Calculated properties

When Cs2AgAuS2 (P-6m2, #187) is calculated with vdW-DF3-opt1, the Hill shear modulus is 16.11 GPa, the Hill-averaged Young's modulus is 42.59 GPa, the elastic tensor component C11 is 76.06 GPa, the elastic tensor component C12 is 51.78 GPa, the elastic tensor component C13 is 18.02 GPa and the elastic tensor component C33 is 51.93 GPa.
We ran SevenNet-0+D3(BJ) (machine-learned potential) on Y4HfSi3O14 (R-3m, #166) and found that its Hill shear modulus is 101.3 GPa, its Hill-averaged Young's modulus is 263.3 GPa, its elastic tensor component C11 is 353.0 GPa, its elastic tensor component C12 is 147.4 GPa, its elastic tensor component C13 is 168.7 GPa and its elastic tensor component C33 is 295.7 GPa.
When PAt3 (R-3, #148) (using the AsAt3 cell parameters) is calculated with rev-vdW-DF2, the Hill shear modulus is 7.96 GPa, the Hill-averaged Young's modulus is 17.10 GPa, the elastic tensor component C11 is 22.28 GPa, the elastic tensor component C12 is 1.31 GPa and the elastic tensor component C13 is 1.07 GPa.
When Sc2Au2In3 (C2/m, #12) is calculated with PET-MAD-S 1.6 (machine-learned potential), the Hill shear modulus is 13.17 GPa, the Hill-averaged Young's modulus is 37.46 GPa, the Poisson's ratio (Voigt–Reuss–Hill average) is 0.422, the isotropic aggregate VP is 3.296 km s⁻¹, the transverse sound velocity vt of the polycrystalline aggregate is 1.209 km s⁻¹ and the Debye characteristic temperature from elastic data is 146.3 K.
When HfAuGa (P-62m, #189) is calculated with MACE-MPA-0 (machine-learned potential), the Hill shear modulus is 45.50 GPa, the Hill-averaged Young's modulus is 123.1 GPa, the elastic tensor component C11 is 204.2 GPa, the elastic tensor component C12 is 108.5 GPa, the elastic tensor component C13 is 121.8 GPa and the elastic tensor component C33 is 152.9 GPa.
When Nb2WMo4 (Fmm2, #42) is calculated with PET-OMAD-S (machine-learned potential), the Hill shear modulus is 78.80 GPa, the Hill-averaged Young's modulus is 212.2 GPa, the Poisson's ratio (Voigt–Reuss–Hill average) is 0.346, the isotropic aggregate VP is 5.467 km s⁻¹, the transverse sound velocity vt of the polycrystalline aggregate is 2.651 km s⁻¹ and the Debye characteristic temperature from elastic data is 352.4 K.
When Zn4Hg3Se3Te4 (R3m) is calculated with Stillinger-Weber (force field), the Hill shear modulus is 18.35 GPa, the Hill-averaged Young's modulus is 49.47 GPa, the elastic tensor component C11 is 77.71 GPa, the elastic tensor component C12 is 41.61 GPa, the elastic tensor component C13 is 40.59 GPa and the elastic tensor component C33 is 87.26 GPa.
When Hg2Zn2S3Se (R3m, #160) is calculated with Stillinger-Weber (force field), the Hill shear modulus is 29.16 GPa, the Hill-averaged Young's modulus is 77.50 GPa, the elastic tensor component C11 is 115.6 GPa, the elastic tensor component C12 is 55.67 GPa, the elastic tensor component C13 is 52.91 GPa and the elastic tensor component C33 is 126.3 GPa.
When SnC2Si13 (P-42m, #111) is calculated with MACE-MPA-0 (machine-learned potential), the Hill shear modulus is 32.10 GPa, the Hill-averaged Young's modulus is 84.45 GPa, the elastic tensor component C11 is 108.2 GPa, the elastic tensor component C12 is 67.40 GPa, the elastic tensor component C13 is 60.77 GPa and the elastic tensor component C33 is 95.42 GPa.
We ran MACE-MPA-0 (machine-learned potential) on Sc2CoGa (P4/mmm, #123) and found that its Hill shear modulus is 47.03 GPa, its Hill-averaged Young's modulus is 119.7 GPa, its elastic tensor component C11 is 140.2 GPa, its elastic tensor component C12 is 60.29 GPa, its elastic tensor component C13 is 67.61 GPa and its elastic tensor component C33 is 118.8 GPa.
When GeSn6C (R3m, #160) is calculated with MACE-MPA-0 (machine-learned potential), the Hill shear modulus is 11.06 GPa, the Hill-averaged Young's modulus is 30.78 GPa, the elastic tensor component C11 is 57.14 GPa, the elastic tensor component C12 is 38.00 GPa, the elastic tensor component C13 is 40.12 GPa and the elastic tensor component C33 is 83.57 GPa.
When La3Pt2AuIn3 (P-62m, #189) is calculated with SevenNet-l3i5 (machine-learned potential), the Hill shear modulus is 18.44 GPa, the Hill-averaged Young's modulus is 51.44 GPa, the elastic tensor component C11 is 108.9 GPa, the elastic tensor component C12 is 70.76 GPa, the elastic tensor component C13 is 71.20 GPa and the elastic tensor component C33 is 90.92 GPa.
When PbSnO3 (R-3, #148) is calculated with GGA-PBEsol, the Hill shear modulus is 23.60 GPa, the Hill-averaged Young's modulus is 59.12 GPa, the elastic tensor component C11 is 154.5 GPa, the elastic tensor component C12 is 64.92 GPa and the elastic tensor component C13 is 24.67 GPa.
When MnFe5Pt6 (Cmmm, #65) is calculated with SevenNet-0 (machine-learned potential) (remark: not the ground state), the Hill shear modulus is 43.38 GPa, the Hill-averaged Young's modulus is 116.0 GPa, the Poisson's ratio (Voigt–Reuss–Hill average) is 0.337, the isotropic aggregate VP is 3.429 km s⁻¹, the transverse sound velocity vt of the polycrystalline aggregate is 1.700 km s⁻¹ and the Debye characteristic temperature from elastic data is 236.4 K.
We ran r²SCAN on InSe2 (P1, #1) and found that its Hill shear modulus is 8.08 GPa, its Hill-averaged Young's modulus is 20.88 GPa, its Poisson's ratio (Voigt–Reuss–Hill average) is 0.293, its isotropic aggregate VP is 2.313 km s⁻¹ and its transverse sound velocity vt of the polycrystalline aggregate is 1.252 km s⁻¹.
When Sr2NiH4 (I4/mmm, #139) is calculated with GGA-PBEsol, the Hill shear modulus is 23.18 GPa, the Hill-averaged Young's modulus is 58.05 GPa, the elastic tensor component C11 is 83.96 GPa, the elastic tensor component C12 is 14.24 GPa and the elastic tensor component C13 is 19.01 GPa.
We ran MACE-MPA-0 (machine-learned potential) on Y6TaO12 (R-3) and found that its Hill shear modulus is 64.83 GPa, its Hill-averaged Young's modulus is 169.0 GPa, its elastic tensor component C11 is 228.7 GPa, its elastic tensor component C12 is 104.2 GPa, its elastic tensor component C13 is 93.46 GPa and its elastic tensor component C33 is 248.1 GPa.
We ran PET-OMat-S (machine-learned potential) on LaRhSiP (P4/nmm, #129) and found that its Hill shear modulus is 57.38 GPa, its Hill-averaged Young's modulus is 144.0 GPa, its elastic tensor component C11 is 183.6 GPa, its elastic tensor component C12 is 82.73 GPa, its elastic tensor component C13 is 43.13 GPa and its elastic tensor component C33 is 179.8 GPa.
We ran Stillinger-Weber (force field) on Hg4STe3 (P-43m, #215) and found that its Hill shear modulus is 15.90 GPa, its Hill-averaged Young's modulus is 42.90 GPa, its elastic tensor component C11 is 63.11 GPa, its elastic tensor component C12 is 39.39 GPa, its elastic tensor component C44 is 19.36 GPa and its Poisson's ratio (Voigt–Reuss–Hill average) is 0.349.
When Na2MgH4 (I4/mmm) is calculated with r²SCAN, the Hill shear modulus is 25.39 GPa, the Hill-averaged Young's modulus is 60.52 GPa, the elastic tensor component C11 is 65.66 GPa, the elastic tensor component C12 is 13.06 GPa and the elastic tensor component C13 is 18.73 GPa.
When LiMgPtSb (F-43m, #216) is calculated with MACE-MPA-0 (machine-learned potential), the Hill shear modulus is 23.11 GPa, the Hill-averaged Young's modulus is 63.20 GPa, the elastic tensor component C11 is 90.70 GPa, the elastic tensor component C12 is 73.68 GPa, the elastic tensor component C44 is 43.89 GPa and the Poisson's ratio (Voigt–Reuss–Hill average) is 0.367.
We ran PET-OMat-S (machine-learned potential) on Sr2CaMgCu4Sb4 (C2/m, #12) and found that its Hill shear modulus is 24.27 GPa, its Hill-averaged Young's modulus is 62.01 GPa, its Poisson's ratio (Voigt–Reuss–Hill average) is 0.278, its isotropic aggregate VP is 3.717 km s⁻¹, its transverse sound velocity vt of the polycrystalline aggregate is 2.062 km s⁻¹ and its Debye characteristic temperature from elastic data is 237.8 K.
We ran PET-OMat-S (machine-learned potential) on IrNi4 (Immm, #71) and found that its Hill shear modulus is 95.22 GPa, its Hill-averaged Young's modulus is 249.3 GPa, its Poisson's ratio (Voigt–Reuss–Hill average) is 0.309, its isotropic aggregate VP is 5.315 km s⁻¹, its transverse sound velocity vt of the polycrystalline aggregate is 2.795 km s⁻¹ and its Debye characteristic temperature from elastic data is 410.6 K.
We ran SevenNet-l3i5 (machine-learned potential) on ScPt6Ag (P4/mmm) and found that its Hill shear modulus is 60.85 GPa, its Hill-averaged Young's modulus is 165.7 GPa, its elastic tensor component C11 is 252.7 GPa, its elastic tensor component C12 is 178.3 GPa, its elastic tensor component C13 is 169.7 GPa and its elastic tensor component C33 is 258.0 GPa.